Computed values

formula; symmetry; system; method; result
LiMn2Si4B24; P1; -; r2SCAN; "highest magnetic moment on any atom 3.62 μ_B; saturation magnetization 0.00 T; energy change from FM to the most stable non-FM ordering -53 meV per magnetic atom"
orthorhombic NiFe3B2; Fmm2; -; r2SCAN; calculated band-gap energy 0.00 eV
tetragonal Co5SiB2(114) surface; I4/mcm; -; r2SCAN; surface energy γ 2.44 J/m²
tetragonal Ga2Ni4Ca(221) surface; P4_2/mnm; no spin; r2SCAN; surface energy γ 1.44 J/m²
monoclinic InAuMgS2; P2_1/m; -; r2SCAN+rVV10; mean atomic volume 21.0 Å³/atom
Mg8Co3Cu5Sb8; R3m; -; r2SCAN; mean atomic volume 19.3 Å³/atom
tetragonal MgSi3P2; I-4m2; -; a learned potential, on a structure that the potential relaxed and DFT didn't; "equilibrium volume V0 from ML force field relaxation only (no DFT relaxation) 20.43 Å³/atom; MLFF formation energy E_form of the MLFF-optimised structure without DFT re-optimisation -0.258 eV per atom; ML-potential decomposition energy (negative if stable, structure relaxed by the potential and not by DFT) 83 meV/atom"
orthorhombic SnTi2O6; Pca2_1; -; r2SCAN+rVV10; "crystallographic density Dx 5.37 g/cm³; energy above the convex hull of competing phases 16 meV/atom; crystal binding energy relative to isolated atoms 6.27 eV per atom"
rhombohedral Cr18V2Ta7Ti3; R3m; -; r2SCAN; formation enthalpy 0.02 eV per atom
triclinic Co2Y2Se5; P-1; -; r2SCAN+rVV10; "crystallographic density Dx 5.20 g/cm³; energy above the convex hull of competing phases 96 meV/atom; crystal binding energy relative to isolated atoms 4.83 eV per atom; density of states at the Fermi level 0.22 per eV per atom"
tetragonal Ti2MnN2; P4/nmm; -; r2SCAN; "crystallographic density Dx 5.75 g/cm³; energy above the convex hull of competing phases 47 meV/atom; crystal binding energy relative to isolated atoms 5.94 eV per atom; density of states at the Fermi level 0.47 per eV per atom"
monoclinic RuCuO5; P2/m; -; r2SCAN+rVV10; magnetization M 0.00 μB/atom